DFT results

NbPt2Cu (P4/mmm) by r2SCAN → unscreened plasma energy of free electrons 6.15 eV, least unscreened plasma energy over polarisations 5.52 eV, plasmonic quality −ε1/ε2 at 633 nm 0.34, sunlight absorbed by an opaque piece 35 %, daylight through a 10 nm film 18 %, width of hyperbolic range 0.00 eV
Y$_6$SnAs$_2$Se$_3$ (#12) by r2SCAN+rVV10 → unscreened plasma energy of free electrons 3.96 eV, least unscreened plasma energy over polarisations 3.79 eV, lowest plasmon 16.18 eV, sunlight absorbed by an opaque piece 62 %, daylight through a 10 nm film 52 %, width of hyperbolic range 0.00 eV
Y2PtAu (Fm-3m) by r2SCAN → unscreened plasma energy of free electrons 5.97 eV, lowest plasmon 11.15 eV, plasmonic quality −ε1/ε2 at 633 nm 0.68, sunlight absorbed by an opaque piece 38 %, daylight through a 10 nm film 59 %, mean interband ε2 from 800 to 2500 nm 13
Y$_6$P$_5$Se (#12) by r2SCAN → unscreened plasma energy of free electrons 3.45 eV, lowest plasmon 1.05 eV, width of clear window above plasmon 0.55 eV, sunlight absorbed by an opaque piece 64 %, daylight through a 10 nm film 44 %, width of hyperbolic range 0.00 eV
MoCo2Zn (P4/mmm) by r2SCAN → unscreened plasma energy of free electrons 4.99 eV, least unscreened plasma energy over polarisations 3.88 eV, lowest plasmon 13.55 eV, sunlight absorbed by an opaque piece 40 %, daylight through a 10 nm film 17 %, width of hyperbolic range 0.00 eV
La$_2$Au$_4$AlSi$_3$ (#115) by r2SCAN → unscreened plasma energy of free electrons 4.60 eV, least unscreened plasma energy over polarisations 3.65 eV, lowest plasmon 13.35 eV, sunlight absorbed by an opaque piece 46 %, daylight through a 10 nm film 23 %, width of hyperbolic range 0.00 eV
Pd$_2$HfGe (#63) by r2SCAN → unscreened plasma energy of free electrons 4.18 eV, least unscreened plasma energy over polarisations 3.18 eV, lowest plasmon 16.18 eV, sunlight absorbed by an opaque piece 48 %, daylight through a 10 nm film 23 %, width of hyperbolic range 0.00 eV
La$_3$Ru$_2$Ge$_7$ (#65) by r2SCAN → unscreened plasma energy of free electrons 3.08 eV, least unscreened plasma energy over polarisations 2.11 eV, lowest plasmon 15.34 eV, sunlight absorbed by an opaque piece 44 %, daylight through a 10 nm film 24 %, width of hyperbolic range 0.00 eV
MgPtCuIn (#216) by r2SCAN → unscreened plasma energy of free electrons 7.97 eV, lowest plasmon 12.44 eV, plasmonic quality −ε1/ε2 at 633 nm 1.2, sunlight absorbed by an opaque piece 26 %, daylight through a 10 nm film 45 %, mean interband ε2 from 800 to 2500 nm 18
Y$_8$Ge$_3$Te$_4$S (#166) by r2SCAN+rVV10 → unscreened plasma energy of free electrons 3.27 eV, least unscreened plasma energy over polarisations 2.93 eV, lowest plasmon 0.93 eV, width of clear window above plasmon 0.00 eV, sunlight absorbed by an opaque piece 63 %, daylight through a 10 nm film 43 %
VW2Mo (Fm-3m) by r2SCAN → unscreened plasma energy of free electrons 6.95 eV, lowest plasmon 15.66 eV, sunlight absorbed by an opaque piece 36 %, daylight through a 10 nm film 18 %, mean interband ε2 from 800 to 2500 nm 37
Hf$_2$CoNi (#123) by r2SCAN → unscreened plasma energy of free electrons 3.80 eV, lowest plasmon 18.07 eV, sunlight absorbed by an opaque piece 45 %, daylight through a 10 nm film 31 %, mean interband ε2 from 800 to 2500 nm 37
Ba$_2$MgIn$_2$ (#12) by r2SCAN → unscreened plasma energy of free electrons 2.18 eV, least unscreened plasma energy over polarisations 1.83 eV, lowest plasmon 9.74 eV, sunlight absorbed by an opaque piece 48 %, daylight through a 10 nm film 30 %, width of hyperbolic range 0.00 eV
IrAg$_2$Zn$_8$ (#71) by r2SCAN → unscreened plasma energy of free electrons 5.82 eV, least unscreened plasma energy over polarisations 4.66 eV, lowest plasmon 12.95 eV, plasmonic quality −ε1/ε2 at 633 nm 0.31, sunlight absorbed by an opaque piece 35 %, daylight through a 10 nm film 24 %
Ni$_6$ZnGa (#123) by r2SCAN → unscreened plasma energy of free electrons 4.88 eV, least unscreened plasma energy over polarisations 4.81 eV, lowest plasmon 13.88 eV, plasmonic quality −ε1/ε2 at 633 nm 0.53, sunlight absorbed by an opaque piece 32 %, daylight through a 10 nm film 22 %
Ti2ReHg (P4/mmm) by r2SCAN → unscreened plasma energy of free electrons 3.95 eV, least unscreened plasma energy over polarisations 3.86 eV, lowest plasmon 13.79 eV, sunlight absorbed by an opaque piece 47 %, daylight through a 10 nm film 21 %, width of hyperbolic range 0.00 eV
Ru$_5$ZnAl$_6$ (#71) by r2SCAN → unscreened plasma energy of free electrons 3.94 eV, least unscreened plasma energy over polarisations 3.33 eV, lowest plasmon 22.47 eV, sunlight absorbed by an opaque piece 47 %, daylight through a 10 nm film 28 %, width of hyperbolic range 0.00 eV
Sc$_3$Mg$_3$PtSi$_2$ (#189) by r2SCAN → unscreened plasma energy of free electrons 2.51 eV, least unscreened plasma energy over polarisations 1.76 eV, lowest plasmon 14.95 eV, sunlight absorbed by an opaque piece 47 %, daylight through a 10 nm film 25 %, width of hyperbolic range 0.01 eV
Pt$_6$Al$_2$B (#225) by r2SCAN → unscreened plasma energy of free electrons 3.53 eV, lowest plasmon 16.21 eV, sunlight absorbed by an opaque piece 43 %, daylight through a 10 nm film 13 %, mean interband ε2 from 800 to 2500 nm 15
CaYIrPd (#216) by r2SCAN → unscreened plasma energy of free electrons 2.26 eV, lowest plasmon 10.65 eV, plasmonic quality −ε1/ε2 at 633 nm 0.72, sunlight absorbed by an opaque piece 35 %, daylight through a 10 nm film 35 %, mean interband ε2 from 800 to 2500 nm 55
Ba$_2$MgPt$_4$In$_3$ (#115) by r2SCAN → unscreened plasma energy of free electrons 4.42 eV, least unscreened plasma energy over polarisations 3.49 eV, lowest plasmon 10.36 eV, plasmonic quality −ε1/ε2 at 633 nm 0.70, sunlight absorbed by an opaque piece 37 %, daylight through a 10 nm film 40 %
Y$_6$SnAs$_2$Te$_3$ (#12) by r2SCAN+rVV10 → unscreened plasma energy of free electrons 3.56 eV, least unscreened plasma energy over polarisations 3.02 eV, lowest plasmon 15.70 eV, sunlight absorbed by an opaque piece 63 %, daylight through a 10 nm film 48 %, width of hyperbolic range 0.06 eV
Ca2Zn5Ge3 (P-4m2) by r2SCAN → unscreened plasma energy of free electrons 4.41 eV, least unscreened plasma energy over polarisations 2.56 eV, lowest plasmon 13.49 eV, plasmonic quality −ε1/ε2 at 633 nm 0.16, sunlight absorbed by an opaque piece 37 %, daylight through a 10 nm film 18 %
AgAu$_6$Ga (#123) by r2SCAN → unscreened plasma energy of free electrons 7.54 eV, least unscreened plasma energy over polarisations 7.37 eV, plasmonic quality −ε1/ε2 at 633 nm 2.0, sunlight absorbed by an opaque piece 24 %, daylight through a 10 nm film 45 %, width of hyperbolic range 0.00 eV
Pt$_2$FeGa (#123) by r2SCAN → unscreened plasma energy of free electrons 4.62 eV, least unscreened plasma energy over polarisations 3.70 eV, lowest plasmon 18.24 eV, sunlight absorbed by an opaque piece 41 %, daylight through a 10 nm film 18 %, width of hyperbolic range 0.00 eV
Sc8NSe4S3 (R-3m) by r2SCAN → unscreened plasma energy of free electrons 2.74 eV, least unscreened plasma energy over polarisations 1.97 eV, lowest plasmon 18.77 eV, plasmonic quality −ε1/ε2 at 633 nm 0.33, sunlight absorbed by an opaque piece 51 %, daylight through a 10 nm film 57 %
SrPtSb (#187) by r2SCAN+rVV10 → unscreened plasma energy of free electrons 4.82 eV, least unscreened plasma energy over polarisations 2.99 eV, lowest plasmon 3.36 eV, interband onset 0.84 eV, width of clear window above plasmon 0.00 eV, plasmonic quality −ε1/ε2 at 633 nm 0.38
TiRh$_3$Ga$_2$ (#65) by r2SCAN → unscreened plasma energy of free electrons 4.02 eV, least unscreened plasma energy over polarisations 2.47 eV, lowest plasmon 19.11 eV, sunlight absorbed by an opaque piece 48 %, daylight through a 10 nm film 20 %, width of hyperbolic range 0.00 eV
MoNiPt (#44) by r2SCAN → unscreened plasma energy of free electrons 5.33 eV, least unscreened plasma energy over polarisations 3.83 eV, lowest plasmon 12.66 eV, sunlight absorbed by an opaque piece 35 %, daylight through a 10 nm film 11 %, width of hyperbolic range 0.00 eV
La3Zn2Ga9 (Immm) by r2SCAN → unscreened plasma energy of free electrons 4.00 eV, least unscreened plasma energy over polarisations 3.88 eV, lowest plasmon 13.50 eV, plasmonic quality −ε1/ε2 at 633 nm 0.13, sunlight absorbed by an opaque piece 35 %, daylight through a 10 nm film 16 %
SrAg$_2$In$_6$ (#123) by r2SCAN → unscreened plasma energy of free electrons 6.31 eV, least unscreened plasma energy over polarisations 3.76 eV, lowest plasmon 10.44 eV, plasmonic quality −ε1/ε2 at 633 nm 1.3, sunlight absorbed by an opaque piece 18 %, daylight through a 10 nm film 17 %
Y$_2$Zn$_{12}$Al$_5$ (#166) by r2SCAN → unscreened plasma energy of free electrons 4.14 eV, least unscreened plasma energy over polarisations 4.06 eV, lowest plasmon 13.41 eV, plasmonic quality −ε1/ε2 at 633 nm 0.25, sunlight absorbed by an opaque piece 30 %, daylight through a 10 nm film 10 %